First-principles data

The (11-1) face of Co16B15 (Cm, No. 8) (slab: large) was studied in RPBE, where its adsorption energy of N by RPBE equals -0.80 eV, its adsorption energy of O by RPBE equals -1.15 eV and its adsorption energy of N less that of O by RPBE equals 0.36 eV.
The (100) face of antiperovskite La3InO (Pm-3m, No. 221) was studied in RPBE, where its adsorption energy of N by RPBE equals -1.79 eV.
The (101) face of CaRhAl (Pnma, No. 62) was studied in RPBE, where its adsorption energy of N by RPBE equals -0.19 eV.
Within RPBE, the (110) face of LiTb2Ni2 (P4/mbm, No. 127) is found to have an adsorption energy of N by RPBE of -1.11 eV.
Within RPBE, the (112) face of La2In3Bi3 (Pmmm, No. 47) is found to have an adsorption energy of N by RPBE of 0.39 eV.
Within RPBE, the (001) face of LaMnSi (P4/nmm, No. 129) is found to have an adsorption energy of N by RPBE of -0.85 eV.
Within RPBE, the (001) surface of Sr3Zn2Sn2 (Immm) is found to have an adsorption energy of N by RPBE of 0.87 eV.
Within RPBE, the (111) face of KB6 (Pm-3m, No. 221) is found to have an adsorption energy of N by RPBE of -0.83 eV.
The (001) face of Ba5Hg3O (P4/nmm, No. 129) was studied in RPBE, where its adsorption energy of N by RPBE equals 0.37 eV.
The (0001) face of MgZn2-type ZrTc2 was studied in RPBE, where its adsorption energy of N by RPBE equals -1.12 eV, its adsorption energy of O by RPBE equals -1.65 eV and its adsorption energy of N less that of O by RPBE equals 0.54 eV.
The (001) face of NiRh3 (Cmcm, No. 63) was studied in RPBE, where its adsorption energy of N by RPBE equals -0.42 eV, its adsorption energy of O by RPBE equals 0.42 eV and its adsorption energy of N less that of O by RPBE equals -0.83 eV.
Within RPBE, the (0001) surface of RuRh (P-3m1) is found to have an adsorption energy of N by RPBE of 0.32 eV, an adsorption energy of O by RPBE of 0.83 eV and an adsorption energy of N less that of O by RPBE of -0.51 eV.
The (01-15) face of Y2Mg2Si2Te (R-3m, No. 166) was studied in RPBE, where its adsorption energy of N by RPBE equals -0.12 eV.
Within RPBE, the (011) surface of Yb2NiZnSn2 (Pmc21) is found to have an adsorption energy of N by RPBE of -0.11 eV.
The (11-1) face of Er2Ru2Sn (C2/c, No. 15) was studied in RPBE, where its adsorption energy of N by RPBE equals -0.93 eV.
The (113) face of TiRu2OsAl2 (P4/mmm, No. 123) was studied in RPBE, where its adsorption energy of N by RPBE equals -1.21 eV.
The (101) surface of Yb2MgMnCo4Ni (Imma) was studied in RPBE, where its adsorption energy of N by RPBE equals -0.91 eV.
The (021) face of YThSi2 (Cmcm, No. 63) was studied in RPBE, where its adsorption energy of N by RPBE equals -1.30 eV.
Within RPBE, the (112) surface of Nb2Ni5Cu (P4/mmm) (slab: large) is found to have an adsorption energy of N by RPBE of -0.58 eV.
YNi2Zn3 (P6/mmm, No. 191) was studied in RPBE (remark: −1.00 eV and −0.58 eV on other faces), where its adsorption energy of N by RPBE equals -0.71 eV.
Within RPBE, the (11-20) face of GaAl2GeSiAs3 (R3m, No. 160) is found to have an adsorption energy of N by RPBE of 0.60 eV.
Within RPBE, the (110) face of YTc4Ge2 (P4_2/mnm, No. 136) is found to have an adsorption energy of N by RPBE of -0.51 eV.
Within RPBE, the (11-20) face of Hf2Ru5Ga2 (P3m1, No. 156) is found to have an adsorption energy of N by RPBE of -0.86 eV.
The (0001) face of Li7ZnP (P3m1, No. 156) was studied in RPBE, where its adsorption energy of N by RPBE equals -0.62 eV.
Within RPBE, the (111) surface of LaCuGeN (P4/nmm) is found to have an adsorption energy of N by RPBE of 0.68 eV.
Within RPBE, the (001) face of Ca2Ir2In (Immm, No. 71) is found to have an adsorption energy of N by RPBE of 0.02 eV.
The (001) face of CaLaCo2Al4 (P2_1/m, No. 11) was studied in RPBE (remark: relaxed again to a volume 8% larger than its try's), where its adsorption energy of N by RPBE equals -0.93 eV.
The (100) face of ZnMnSnO4 (P4_122, No. 91) was studied in RPBE, where its adsorption energy of N by RPBE equals 0.90 eV.